1. hexagonal elemental ruthenium (Ru) (P6_3/mmc, hexagonal), atomic Br_ads on the (0001) face, Br adsorbed in an fcc hollow at the close-packed B-type step ({111}-like microfacet) and coordinated to 2 edge and 1 terrace Ru, one adsorbate per 8.1 Å of step, unreconstructed stepped (01-19) surface, alternating A- and B-type steps, average terrace width 10.5 Å: r2SCAN+rVV10 on rescaled PBEsol geometries (remark: not checked against measurements) ΔE vs. lowest-energy terrace site -0.20 eV